Relaxed structures from a DFT study of these cases:
- an N dangling bond (backed by two Al and one Ga) with S in place of the N near the interface of SiO2 on the polar faces of Al0.25Ga0.75N
- an N dangling bond (backed by two Al and one Ga) near the interface of SiO2 on the polar faces of Al0.25Ga0.75N

They can include metastable forms and reference structures, such as a clean host or a free molecule. Learned potentials proposed many of the starting structures, and made any amorphous part.

A periodic cell (Al20Ga59H5N74O73SSi33, charge +3, net moment 1 μB), relaxed in r2SCAN:
265
Lattice="11.4786 0 0 -0.4415 11.4701 0 0.8757 -0.6175 24.9292" pbc="T T T"
N 2.372 8.809 0.432
S 10.718 9.526 0.413
N 8.463 7.11 0.488
N 4.616 11.061 0.587
N 9.417 4.155 0.681
N 6.243 4.874 0.737
N 3.306 5.696 0.722
N 0.197 6.381 0.698
N 5.443 7.907 0.681
N 1.92 0.424 0.835
N 1.058 3.357 0.836
N 7.741 10.335 0.826
N 10.363 1.152 0.907
N 7.229 1.897 0.857
N 4.15 2.692 0.95
Ga 10.242 7.497 1.242
Ga 4.141 9.277 1.219
Ga 3.763 0.86 1.323
Ga 11.183 4.641 1.337
Ga 8.018 5.365 1.265
Ga 1.941 7.017 1.266
Ga 7.233 8.496 1.295
Al 1.234 10.087 1.28
Ga 6.769 0.092 1.357
Al 0.604 1.63 1.44
Ga 9.009 2.409 1.402
Ga 2.796 3.958 1.432
Al 5.029 6.155 1.377
Ga 5.917 3.16 1.496
Al 9.366 10.957 1.481
N 10.283 7.694 3.203
N 4.125 9.218 3.22
N 1.125 9.977 3.182
N 6.781 0.083 3.303
N 3.736 0.846 3.288
N 0.634 1.628 3.308
N 8.984 2.397 3.347
N 11.184 4.673 3.285
N 8.044 5.434 3.25
N 5.02 6.206 3.277
N 1.986 7.002 3.257
N 7.174 8.476 3.252
N 9.442 10.796 3.322
N 5.921 3.194 3.409
N 2.819 3.984 3.363
Ga 10.794 9.492 3.824
Ga 1.96 0.329 3.88
Ga 10.339 1.13 3.942
Ga 4.136 2.646 3.947
Ga 1.047 3.417 3.944
Ga 9.404 4.199 3.926
Al 6.327 4.962 3.922
Al 3.277 5.735 3.905
Ga 0.189 6.46 3.875
Ga 8.514 7.209 3.896
Al 5.437 7.975 3.86
Al 2.404 8.746 3.88
Ga 7.654 10.262 3.925
Ga 4.582 11.013 3.922
Ga 7.22 1.867 3.971
N 1.948 0.332 5.824
N 6.336 4.962 5.818
N 3.247 5.747 5.811
N 5.428 8.019 5.775
N 2.418 8.734 5.809
N 10.788 9.502 5.792
N 10.334 1.106 5.873
N 7.206 1.831 5.908
N 4.127 2.639 5.887
N 1.008 3.43 5.878
N 9.455 4.202 5.876
N 0.199 6.443 5.861
N 8.537 7.238 5.856
N 7.635 10.303 5.88
N 4.612 11.002 5.887
Ga 2.795 3.948 6.449
Al 11.196 4.678 6.444
Al 1.95 6.977 6.411
Ga 10.318 7.738 6.446
Al 4.157 9.25 6.446
Ga 1.07 10.024 6.439
Ga 9.445 10.773 6.435
Al 6.776 0.083 6.485
Ga 3.712 0.832 6.476
Ga 0.631 1.613 6.478
Ga 8.992 2.387 6.46
Ga 5.908 3.175 6.486
Ga 8.089 5.444 6.502
Ga 5.024 6.239 6.493
Ga 7.181 8.502 6.485
N 11.199 4.653 8.339
N 1.956 6.959 8.324
N 6.778 0.099 8.385
N 3.684 0.875 8.435
N 0.665 1.568 8.428
N 8.995 2.376 8.387
N 5.877 3.214 8.444
N 2.823 3.909 8.39
N 10.293 7.763 8.441
N 4.195 9.227 8.364
N 1.08 10.09 8.424
N 9.457 10.763 8.389
N 8.043 5.425 8.466
N 5.078 6.242 8.494
N 7.142 8.479 8.459
Al 4.128 2.663 8.937
Ga 0.164 6.439 8.878
Ga 2.404 8.764 8.911
Ga 10.327 1.098 8.983
Ga 7.221 1.901 9.022
Ga 1.054 3.378 9.035
Ga 9.43 4.155 9.01
Ga 3.302 5.667 9.018
Ga 8.487 7.219 9.042
Ga 10.803 9.558 9.033
Ga 7.673 10.279 8.999
Ga 4.574 11.039 9.022
Al 1.976 0.365 9.056
Al 6.321 4.935 9.121
Al 5.431 8.002 9.145
N 4.093 2.718 10.776
N 0.2 6.48 10.85
N 10.322 1.099 10.896
N 9.451 4.108 10.936
N 2.388 8.693 10.851
N 7.717 10.278 10.919
N 2.001 0.38 11.01
N 7.276 1.91 10.98
N 1.005 3.312 10.996
N 3.228 5.71 11.01
N 8.523 7.216 11.04
N 4.548 11.02 11.014
N 6.316 4.921 11.089
Al 1.933 6.961 11.155
N 5.368 8.074 11.152
N 10.848 9.547 11.18
Ga 10.319 7.721 11.299
Ga 6.804 0.107 11.509
Ga 3.821 0.995 11.522
Ga 11.218 4.66 11.5
Al 0.572 1.534 11.575
Al 9.039 2.36 11.552
Ga 5.827 3.065 11.572
Ga 8.137 5.366 11.635
Ga 1.236 10.053 11.628
Ga 9.43 10.834 11.583
Ga 2.776 3.885 11.654
Ga 7.218 8.555 11.698
Al 3.974 9.337 11.653
Ga 4.987 6.21 11.806
O 5.075 1.952 13.02
O 2.651 9.766 13.105
O 11.743 0.982 13.206
H 2.8 3.8 13.175
O 11.304 5.298 13.229
O 6.949 -0.109 13.276
O 9.366 2.211 13.255
O 8.607 5.252 13.393
O 7.657 8.91 13.45
O 4.994 6.067 13.633
O 9.102 11.086 13.733
Si 10.322 1.126 13.968
Si 7.531 10.406 14.041
Si 10.003 5.155 14.127
Si 5.198 2.256 14.631
O 3.227 7.7 14.603
Si 2.99 9.29 14.679
O 6.368 3.411 14.754
O 4.396 10.033 14.88
Si 4.119 6.374 14.954
O 3.725 2.707 15.122
O 9.987 6.638 15.12
O 2.983 5.234 15.215
O 10.193 4.092 15.282
H 10.846 7.013 15.37
O 5.627 1.006 15.544
O 10.613 1.51 15.508
O 6.93 10.453 15.549
O 1.155 3.264 15.685
Si 2.704 3.75 15.811
O 7.723 5.612 15.817
O 1.856 9.562 15.802
Si 5.38 10.903 15.833
Si 11.085 2.978 16.052
Si 7.086 4.074 16.052
O 5.01 6.606 16.331
Si 8.769 6.72 16.354
O 8.571 8.313 16.521
O 10.877 9.611 16.584
O 8.149 3.063 16.72
O 5.909 4.301 17.132
Si 0.933 9.399 17.148
O 4.886 10.546 17.316
O 3.013 3.791 17.37
Si 9.444 9.443 17.356
O 10.619 3.104 17.601
O 8.599 10.796 17.614
Si 5.544 5.789 17.664
O 9.434 6.192 17.712
O 1.01 7.905 17.83
Si 9.056 2.994 18.082
O 1.364 10.523 18.239
O 6.914 6.319 18.431
Si 3.103 4.614 18.738
O 4.367 5.643 18.743
O 9.864 8.948 18.837
Si 5.348 -0.435 18.858
O 8.866 1.62 18.873
O 1.783 5.537 18.906
Si 8.401 5.797 18.932
Si 8.443 0.074 18.958
O 4.438 0.904 19.022
O 6.867 -0.016 19.137
O 8.55 4.192 19.064
Si 1.35 7.064 19.216
Si 1.658 -0.387 19.779
O 3.33 3.435 19.8
O 4.444 9.757 19.756
O 2.597 7.821 19.894
O 2.089 1.157 19.977
Si 3.564 1.854 20.027
O 11.557 6.918 20.232
Si 9.922 9.864 20.197
O 11.162 10.884 20.214
O 8.886 6.527 20.271
O 8.618 10.798 20.257
Si 3.269 9.083 20.65
O 2.128 10.223 20.795
Si 10.18 7.14 21.046
O 10.002 8.725 21.32
O 4.396 1.895 21.41
O 5.784 -0.251 22.102
O 3.698 8.56 22.132
O 10.112 6.454 22.542
Si 5.259 1.203 22.552
O 5.362 4.138 23.24
O 1.647 7.283 23.224
O 6.126 8.63 23.182
O 6.499 1.958 23.29
O 11.506 4.275 23.27
O 2.774 4.643 23.341
O 10.188 1.929 23.371
O 8.819 4.163 23.387
O 7.388 6.226 23.367
O 1.548 0.824 23.477
O 4.692 6.569 23.526
Si 2.807 8.348 23.495
Ga 5.988 10.366 23.548
O 10.263 10.393 23.502
O 7.74 10.877 23.515
O 8.732 8.281 23.607
O 2.243 9.882 23.592
O 4.138 0.771 23.702
Ga 7.06 3.751 23.713
Ga 1.233 5.551 23.66
Si 8.957 6.681 23.661
Si 10.234 3.472 23.789
Si 6.155 7.213 23.834
Ga 11.278 0.607 23.855
Si 4.214 5.037 23.853
Si 2.775 -0.039 23.998
Si 8.831 9.825 23.979
H 1.97 2.748 24.74
H 8.076 1.255 24.76
H 5.085 2.116 24.865

A periodic cell (Al20Ga59H5N74O73SSi33, charge +3, net moment 1 μB), relaxed in r2SCAN:
265
Lattice="11.4786 0 0 -0.4415 11.4701 0 0.8757 -0.6175 24.9292" pbc="T T T"
N 2.378 8.807 0.415
S 10.732 9.522 0.405
N 8.494 7.155 0.507
N 4.598 11.071 0.593
N 9.436 4.18 0.696
N 3.338 5.693 0.743
N 0.223 6.376 0.71
N 5.449 7.932 0.689
N 1.903 0.404 0.847
N 7.231 1.934 0.839
N 6.288 4.956 0.788
N 7.747 10.362 0.814
N 10.356 1.153 0.904
N 4.165 2.702 0.925
N 1.069 3.353 0.852
Ga 4.13 9.296 1.23
Ga 6.771 0.118 1.33
Ga 3.749 0.869 1.32
Ga 8.079 5.414 1.32
Ga 1.956 7.021 1.272
Ga 10.296 7.543 1.271
Ga 7.25 8.537 1.307
Al 1.21 10.064 1.302
Al 0.594 1.625 1.443
Ga 9.018 2.42 1.402
Ga 2.806 3.953 1.449
Ga 11.207 4.65 1.362
Al 5.037 6.2 1.426
Ga 5.927 3.198 1.467
Al 9.387 10.944 1.472
N 10.298 7.691 3.232
N 4.131 9.227 3.227
N 1.139 9.978 3.203
N 6.784 0.101 3.288
N 3.738 0.862 3.284
N 0.637 1.631 3.312
N 8.991 2.409 3.348
N 11.198 4.677 3.305
N 8.063 5.451 3.28
N 5.028 6.225 3.305
N 1.999 7.009 3.264
N 7.184 8.489 3.259
N 9.448 10.801 3.322
N 5.928 3.217 3.387
N 2.829 3.99 3.373
Ga 10.801 9.496 3.829
Ga 1.966 0.332 3.884
Ga 10.34 1.133 3.942
Ga 4.15 2.655 3.948
Ga 9.42 4.203 3.942
Al 6.338 4.974 3.933
Al 3.282 5.742 3.921
Ga 0.198 6.466 3.894
Ga 8.532 7.229 3.918
Al 5.449 7.995 3.878
Al 2.412 8.752 3.894
Ga 7.661 10.283 3.922
Ga 4.589 11.029 3.916
Ga 7.223 1.883 3.96
Ga 1.055 3.415 3.954
N 1.955 0.34 5.828
N 6.343 4.969 5.826
N 3.253 5.752 5.822
N 5.435 8.029 5.786
N 2.426 8.738 5.821
N 10.793 9.509 5.801
N 10.338 1.113 5.875
N 7.21 1.842 5.901
N 4.137 2.647 5.887
N 1.016 3.434 5.886
N 9.463 4.209 5.889
N 0.209 6.447 5.877
N 8.543 7.248 5.874
N 7.638 10.314 5.88
N 4.617 11.011 5.884
Al 1.957 6.982 6.425
Ga 1.075 10.032 6.442
Ga 9.45 10.781 6.437
Al 6.78 0.094 6.483
Ga 3.718 0.84 6.477
Ga 0.636 1.618 6.483
Ga 8.996 2.393 6.463
Ga 5.915 3.182 6.491
Ga 2.802 3.952 6.455
Al 11.205 4.683 6.455
Ga 8.097 5.453 6.51
Ga 5.032 6.248 6.5
Ga 10.327 7.746 6.455
Ga 7.189 8.515 6.493
Al 4.164 9.261 6.451
N 11.204 4.657 8.349
N 1.962 6.962 8.335
N 6.782 0.107 8.385
N 3.688 0.881 8.436
N 0.668 1.573 8.433
N 8.998 2.381 8.391
N 5.881 3.219 8.448
N 2.828 3.913 8.395
N 10.298 7.769 8.45
N 4.2 9.235 8.368
N 1.084 10.096 8.428
N 9.46 10.769 8.392
N 8.048 5.43 8.474
N 5.084 6.247 8.499
N 7.146 8.487 8.465
Al 4.133 2.667 8.94
Ga 0.168 6.443 8.885
Ga 2.408 8.771 8.91
Ga 10.33 1.103 8.985
Ga 7.224 1.907 9.025
Ga 1.058 3.381 9.041
Ga 9.434 4.159 9.016
Ga 3.308 5.671 9.024
Ga 8.492 7.226 9.046
Ga 10.807 9.565 9.035
Ga 7.676 10.287 9.001
Ga 4.578 11.046 9.023
Al 1.979 0.371 9.058
Al 6.326 4.94 9.125
Al 5.435 8.008 9.147
N 4.096 2.722 10.779
N 2.39 8.697 10.847
N 10.323 1.104 10.899
N 9.453 4.111 10.943
N 0.203 6.483 10.858
N 7.718 10.284 10.921
N 2.002 0.384 11.013
N 7.277 1.914 10.984
N 1.007 3.315 11.002
N 3.232 5.713 11.014
N 8.526 7.22 11.043
N 4.549 11.024 11.014
N 6.318 4.924 11.092
Al 1.937 6.965 11.152
N 5.37 8.077 11.153
N 10.849 9.551 11.182
Ga 10.322 7.725 11.301
Ga 6.805 0.111 11.51
Ga 3.823 0.999 11.523
Ga 11.221 4.664 11.507
Al 0.573 1.537 11.58
Al 9.041 2.363 11.555
Ga 5.829 3.069 11.573
Ga 8.139 5.37 11.638
Al 3.975 9.34 11.648
Ga 1.237 10.056 11.625
Ga 9.432 10.838 11.582
Ga 2.779 3.888 11.657
Ga 7.22 8.558 11.697
Ga 4.99 6.214 11.806
O 5.073 1.947 13.02
O 2.644 9.761 13.097
O 11.739 0.979 13.209
H 2.804 3.8 13.177
O 11.299 5.296 13.238
O 6.941 -0.111 13.277
O 9.362 2.21 13.259
O 8.6 5.259 13.398
O 7.654 8.908 13.45
O 5.006 6.066 13.634
O 9.095 11.085 13.737
Si 10.317 1.123 13.97
Si 7.524 10.404 14.039
Si 9.996 5.154 14.131
Si 5.189 2.248 14.63
O 3.235 7.696 14.598
Si 2.975 9.282 14.668
O 6.356 3.405 14.761
Si 4.124 6.368 14.949
O 4.371 10.038 14.879
O 3.713 2.696 15.118
O 9.977 6.631 15.135
O 2.981 5.231 15.197
O 10.179 4.087 15.283
H 10.836 6.999 15.397
O 5.618 1.002 15.548
O 10.609 1.505 15.511
O 6.914 10.443 15.544
O 1.145 3.267 15.675
Si 2.695 3.75 15.794
O 7.714 5.592 15.828
O 1.811 9.535 15.765
Si 5.367 10.897 15.827
Si 11.078 2.975 16.049
Si 7.077 4.056 16.062
O 5.008 6.591 16.334
Si 8.752 6.706 16.361
O 8.523 8.294 16.52
O 10.827 9.584 16.563
O 8.141 3.041 16.723
O 5.904 4.285 17.147
Si 0.887 9.367 17.108
Si 9.397 9.427 17.347
O 4.874 10.533 17.309
O 3.005 3.802 17.353
O 10.616 3.102 17.599
O 8.559 10.784 17.609
Si 5.54 5.777 17.67
O 9.422 6.19 17.724
O 0.967 7.874 17.791
Si 9.054 2.98 18.081
O 1.325 10.481 18.199
O 6.906 6.304 18.448
Si 3.086 4.622 18.721
O 4.357 5.64 18.746
Si 5.321 -0.427 18.842
O 9.812 8.928 18.827
O 8.875 1.606 18.874
O 1.77 5.544 18.896
Si 8.395 5.781 18.943
Si 8.412 0.072 18.951
O 4.391 0.903 18.99
O 6.831 0.027 19.123
O 8.542 4.176 19.062
Si 1.324 7.069 19.192
Si 1.603 -0.403 19.721
O 1.98 1.164 19.827
O 3.295 3.432 19.776
O 4.43 9.77 19.753
Si 3.453 1.838 19.946
O 2.558 7.859 19.858
O 11.541 6.922 20.217
Si 9.872 9.847 20.186
O 11.12 10.856 20.178
O 8.882 6.483 20.298
O 8.566 10.778 20.25
Si 3.239 9.104 20.634
O 2.116 10.271 20.756
Si 10.175 7.135 21.046
O 9.961 8.713 21.307
O 4.148 1.796 21.399
O 5.757 -0.271 22.078
O 3.666 8.565 22.113
Si 5.077 1.114 22.471
O 10.145 6.496 22.566
O 6.349 1.978 23.084
O 1.681 7.229 23.196
O 6.076 8.616 23.163
O 5.433 3.995 23.339
O 11.565 4.257 23.271
O 10.173 1.953 23.4
O 8.909 4.227 23.356
O 2.828 4.571 23.367
O 7.423 6.215 23.41
O 10.184 10.446 23.398
O 1.519 0.833 23.496
O 4.786 6.453 23.486
Si 2.77 8.354 23.476
O 8.091 -0.558 23.575
O 8.665 8.318 23.596
O 2.195 9.876 23.559
Ga 5.932 10.351 23.559
O 4.094 0.723 23.722
Ga 1.29 5.521 23.683
Si 9.019 6.751 23.696
Ga 11.242 0.592 23.84
Si 10.283 3.489 23.809
Ga 7.173 4.2 23.78
Si 4.258 4.966 23.891
Si 6.158 7.229 23.857
Si 8.805 9.884 23.949
Si 2.714 -0.066 24.018
H 8.115 1.288 24.743
H 5.081 2.132 24.84
H 1.975 2.745 24.756

A periodic cell (Al20Ga59H5N74O73SSi33, charge +4), relaxed in r2SCAN:
265
Lattice="11.4786 0 0 -0.4415 11.4701 0 0.8757 -0.6175 24.9292" pbc="T T T"
N 2.374 8.811 0.447
S 10.726 9.524 0.43
N 8.465 7.119 0.493
N 4.612 11.065 0.6
N 9.417 4.161 0.695
N 6.242 4.882 0.748
N 3.307 5.7 0.736
N 0.198 6.384 0.711
N 5.444 7.914 0.69
N 7.744 10.341 0.83
N 1.922 0.425 0.852
N 10.363 1.156 0.916
N 7.228 1.903 0.868
N 1.06 3.361 0.851
N 4.151 2.696 0.964
Ga 10.243 7.508 1.247
Ga 4.143 9.281 1.231
Ga 3.764 0.863 1.334
Ga 11.183 4.643 1.339
Ga 8.019 5.376 1.268
Ga 1.943 7.022 1.275
Ga 7.236 8.503 1.295
Al 1.234 10.089 1.296
Ga 6.77 0.094 1.357
Al 0.604 1.632 1.445
Ga 9.01 2.41 1.405
Ga 2.798 3.963 1.443
Al 5.03 6.164 1.388
Ga 5.917 3.168 1.503
Al 9.368 10.957 1.48
N 10.286 7.7 3.215
N 4.127 9.223 3.234
N 1.128 9.984 3.201
N 6.782 0.087 3.312
N 3.737 0.853 3.304
N 0.634 1.633 3.322
N 11.188 4.681 3.296
N 8.046 5.441 3.26
N 5.022 6.212 3.291
N 1.988 7.009 3.268
N 7.176 8.481 3.258
N 9.444 10.801 3.329
N 8.986 2.403 3.359
N 5.923 3.201 3.42
N 2.821 3.99 3.378
Ga 10.798 9.497 3.832
Ga 1.963 0.332 3.892
Ga 10.339 1.132 3.947
Ga 9.406 4.207 3.93
Al 6.329 4.97 3.933
Al 3.279 5.743 3.918
Ga 0.192 6.47 3.883
Ga 8.516 7.216 3.901
Al 5.44 7.982 3.874
Al 2.406 8.751 3.895
Ga 7.657 10.262 3.93
Ga 4.583 11.016 3.932
Ga 7.22 1.87 3.974
Ga 4.138 2.651 3.958
Ga 1.05 3.424 3.952
N 1.947 0.34 5.841
N 6.338 4.971 5.832
N 3.245 5.757 5.826
N 5.429 8.027 5.791
N 2.415 8.741 5.824
N 10.788 9.513 5.798
N 10.332 1.111 5.885
N 7.206 1.838 5.916
N 4.128 2.648 5.901
N 1.008 3.441 5.892
N 9.457 4.213 5.887
N 0.198 6.454 5.863
N 8.54 7.248 5.86
N 7.637 10.307 5.889
N 4.61 11.009 5.899
Al 1.944 6.986 6.43
Al 6.775 0.085 6.494
Ga 3.714 0.84 6.49
Ga 0.631 1.623 6.486
Ga 8.989 2.398 6.465
Ga 5.91 3.186 6.495
Ga 2.8 3.961 6.458
Al 11.199 4.7 6.458
Ga 8.09 5.463 6.516
Ga 5.023 6.249 6.509
Ga 10.32 7.748 6.46
Ga 7.184 8.504 6.504
Al 4.154 9.255 6.464
Ga 1.067 10.028 6.464
Ga 9.446 10.773 6.452
N 1.939 6.966 8.341
N 6.778 0.103 8.395
N 3.686 0.888 8.448
N 0.663 1.581 8.437
N 8.994 2.384 8.392
N 2.822 3.923 8.406
N 11.199 4.676 8.358
N 10.293 7.783 8.423
N 4.191 9.232 8.38
N 1.076 10.097 8.437
N 9.458 10.766 8.399
N 5.879 3.223 8.454
N 8.05 5.448 8.477
N 5.072 6.248 8.51
N 7.149 8.482 8.479
Al 4.132 2.672 8.946
Ga 0.141 6.473 8.949
Ga 2.395 8.767 8.941
Ga 10.328 1.098 8.993
Ga 7.22 1.904 9.032
Ga 1.051 3.391 9.034
Ga 9.43 4.17 9.02
Ga 3.288 5.693 9.035
Ga 7.679 10.284 9.019
Ga 4.571 11.04 9.042
Al 1.977 0.368 9.074
Al 6.328 4.949 9.136
Ga 8.533 7.242 9.101
Ga 10.804 9.544 9.105
Al 5.429 8.009 9.166
N 4.081 2.743 10.795
N 10.31 1.118 10.895
N 9.448 4.105 10.937
N 0.151 6.514 10.889
N 2.371 8.696 10.874
N 7.712 10.292 10.935
N 2.006 0.403 11.019
N 7.264 1.917 10.98
N 0.99 3.317 10.996
N 3.205 5.727 11.032
N 4.54 11.028 11.025
N 6.322 4.93 11.099
N 8.538 7.252 11.055
N 10.844 9.594 11.13
Al 1.885 6.973 11.225
N 5.352 8.083 11.16
Ga 6.79 0.115 11.529
Ga 11.204 4.685 11.53
Ga 3.818 1.006 11.554
Al 0.562 1.534 11.588
Al 9.02 2.366 11.582
Ga 5.831 3.084 11.594
Ga 2.759 3.91 11.619
Ga 1.212 10.073 11.649
Ga 9.433 10.84 11.615
Ga 8.14 5.415 11.661
Ga 10.326 7.753 11.729
Ga 7.207 8.551 11.709
Al 3.95 9.349 11.682
Ga 4.983 6.227 11.816
O 5.071 1.938 13.004
O 2.637 9.806 13.105
O 11.72 0.941 13.196
H 2.712 3.803 13.17
O 6.961 -0.068 13.29
O 9.332 2.144 13.265
O 11.396 5.145 13.264
H 10.415 7.86 13.286
O 8.712 5.201 13.358
O 7.55 8.92 13.464
O 4.99 6.014 13.626
O 9.096 11.042 13.735
Si 10.309 1.088 13.988
Si 7.509 10.413 14.067
Si 10.099 5.223 14.204
O 3.25 7.699 14.508
Si 5.189 2.262 14.624
O 6.37 3.398 14.726
Si 2.986 9.284 14.671
Si 4.103 6.367 14.934
O 4.401 10.021 14.858
O 3.695 2.735 15.043
O 10.071 6.575 15.128
O 10.165 4.015 15.248
O 2.948 5.233 15.168
O 5.562 1.006 15.546
O 10.62 1.464 15.519
O 6.906 10.487 15.568
O 1.142 3.233 15.69
Si 2.672 3.753 15.786
O 7.736 5.6 15.811
O 1.887 9.533 15.816
Si 5.345 10.903 15.839
Si 7.101 4.081 16.026
Si 11.065 2.951 16.051
O 4.968 6.602 16.317
Si 8.906 6.69 16.259
O 8.62 8.286 16.476
O 10.906 9.66 16.614
O 8.122 3.029 16.704
O 5.895 4.299 17.084
Si 0.945 9.383 17.153
O 3.031 3.799 17.333
Si 9.461 9.406 17.331
O 4.836 10.535 17.312
O 10.596 3.077 17.599
Si 5.548 5.781 17.64
O 8.604 10.758 17.601
O 9.43 6.18 17.701
O 1.028 7.909 17.866
Si 9.025 2.976 18.068
O 1.414 10.508 18.24
O 6.891 6.305 18.433
Si 3.104 4.607 18.715
O 4.365 5.631 18.722
O 9.854 8.91 18.826
Si 5.342 -0.468 18.859
Si 8.445 0.041 18.931
O 8.833 1.596 18.855
O 1.78 5.516 18.904
Si 8.391 5.788 18.894
O 8.519 4.178 19.041
O 6.868 -0.075 19.119
O 4.45 0.879 19.051
Si 1.345 7.043 19.224
Si 1.665 -0.416 19.772
O 3.324 3.41 19.762
O 4.441 9.724 19.763
O 2.598 7.774 19.938
O 2.089 1.131 19.992
Si 3.557 1.836 20.024
O 11.559 6.891 20.25
Si 9.917 9.834 20.173
O 8.626 10.786 20.244
O 11.17 10.843 20.199
O 8.878 6.492 20.259
Si 3.263 9.056 20.652
O 2.129 10.2 20.807
Si 10.162 7.119 21.025
O 9.983 8.705 21.312
O 4.369 1.908 21.424
O 5.78 -0.236 22.107
O 3.699 8.55 22.151
O 10.102 6.451 22.542
Si 5.243 1.216 22.553
O 5.359 4.141 23.249
O 6.105 8.634 23.189
O 6.481 1.976 23.295
O 11.51 4.268 23.289
O 1.645 7.288 23.251
O 10.175 1.927 23.395
O 8.821 4.166 23.401
O 2.771 4.642 23.359
O 7.384 6.224 23.38
O 8.162 -0.583 23.539
O 1.547 0.836 23.506
O 4.693 6.566 23.539
Si 2.809 8.355 23.515
O 10.254 10.399 23.497
O 8.706 8.288 23.614
O 2.245 9.887 23.607
Ga 5.974 10.373 23.555
O 4.139 0.772 23.717
Ga 7.063 3.771 23.715
Ga 1.228 5.552 23.659
Si 8.956 6.691 23.659
Ga 11.273 0.6 23.845
Si 10.231 3.472 23.8
Si 6.155 7.215 23.843
Si 4.21 5.039 23.868
Si 2.774 -0.034 24.012
Si 8.827 9.836 23.973
H 8.08 1.259 24.771
H 1.972 2.748 24.754
H 5.086 2.117 24.879
